hydroxylated (111)-oriented slab of bixbyite Y2O3 with 3.1 bridged OH groups per nm², surface Y atom (bonded to 5 O, and to C of the adsorbate; 1.3 Å below the adsorbate-free surface's top heavy atom) beside the adsorbed product of the step OH* + aniline → NHPh* + H2O, coverage 0.52 × 10¹⁴ cm⁻²; PBEsol ΔSCF on r²SCAN+rVV10 geometries (remark: its lab check passed, but had no case like this; its calibration, in a metal, may not carry over; the product may have lower forms; less sure for a transition metal in a compound); Y 3d5/2 core ionization energy (relative to the vacuum level of the surface with no adsorbate, calibrated using one experimental peak) 160.00 eV